When monoclinic SnSeS (space group C2/m, #12) is calculated with r2SCAN+rVV10, the exfoliation energy is 15.4 meV/Å², the exfoliation energy is 62 meV/atom and the exfoliation energy from a better stacking is 16.3 meV/Å².